Mg$_{2}$Rh$_{5}$B$_{2}$Sb [P4/mbm] by r²SCAN → absorption of a small sphere in water (400 to 700 nm) 14 μm²/μm³, absorption of a small sphere in water (700 to 1350 nm) 5.3 μm²/μm³
Ba$_{2}$SrGe$_{2}$ [C2/c] by r²SCAN → absorption of a small sphere in water (400 to 700 nm) 14 μm²/μm³, absorption of a small sphere in water (700 to 1350 nm) 4.3 μm²/μm³
MgHfPdIn [F-43m] by r²SCAN → absorption of a small sphere in water (400 to 700 nm) 19 μm²/μm³, absorption of a small sphere in water (700 to 1350 nm) 6.9 μm²/μm³
La$_{2}$RhPt$_{3}$Sn$_{4}$ [P$\bar{4}$m2] by r²SCAN → absorption of a small sphere in water (400 to 700 nm) 21 μm²/μm³, absorption of a small sphere in water (700 to 1350 nm) 6.9 μm²/μm³
ZrRh$_{5}$Ga$_{4}$ [P4/mmm] by r²SCAN → absorption of a small sphere in water (400 to 700 nm) 15 μm²/μm³, absorption of a small sphere in water (700 to 1350 nm) 5.3 μm²/μm³
Y$_{2}$Ni$_{3}$Ge [R$\bar{3}$m] by r²SCAN → absorption of a small sphere in water (400 to 700 nm) 19 μm²/μm³, absorption of a small sphere in water (700 to 1350 nm) 4.8 μm²/μm³
Pt2GaSi [Pmmn] by r²SCAN → absorption of a small sphere in water (400 to 700 nm) 15 μm²/μm³, absorption of a small sphere in water (700 to 1350 nm) 9.3 μm²/μm³
orthorhombic calcium gold nitride Ca₄AuN₂ [Cmcm] by r²SCAN → absorption of a small sphere in water (400 to 700 nm) 18 μm²/μm³, absorption of a small sphere in water (700 to 1350 nm) 10 μm²/μm³
SrMgSn$_{2}$ [Pnma] by r²SCAN → absorption of a small sphere in water (400 to 700 nm) 11 μm²/μm³, absorption of a small sphere in water (700 to 1350 nm) 3.3 μm²/μm³
Sr2Au3GaAl4 [P-4m2] by r²SCAN → absorption of a small sphere in water (400 to 700 nm) 23 μm²/μm³, absorption of a small sphere in water (700 to 1350 nm) 5.0 μm²/μm³
Y$_{5}$Ni$_{2}$Sb [I4/mcm] by r²SCAN → absorption of a small sphere in water (400 to 700 nm) 21 μm²/μm³, absorption of a small sphere in water (700 to 1350 nm) 6.3 μm²/μm³
SrCu$_{5}$As$_{3}$ [Cmcm] by r²SCAN → absorption of a small sphere in water (400 to 700 nm) 13 μm²/μm³, absorption of a small sphere in water (700 to 1350 nm) 10 μm²/μm³
Zr$_{2}$PtGa$_{2}$ [P4/mbm] by r²SCAN → absorption of a small sphere in water (400 to 700 nm) 12 μm²/μm³, absorption of a small sphere in water (700 to 1350 nm) 4.3 μm²/μm³
CaIn$_{5}$ [Immm] by r²SCAN → absorption of a small sphere in water (400 to 700 nm) 7.4 μm²/μm³, absorption of a small sphere in water (700 to 1350 nm) 1.6 μm²/μm³
Zr$_{2}$SbS [R3m] by r²SCAN → absorption of a small sphere in water (400 to 700 nm) 15 μm²/μm³, absorption of a small sphere in water (700 to 1350 nm) 5.3 μm²/μm³
YMg$_{2}$Pd$_{2}$ [I4/mmm] by r²SCAN → absorption of a small sphere in water (400 to 700 nm) 29 μm²/μm³, absorption of a small sphere in water (700 to 1350 nm) 3.6 μm²/μm³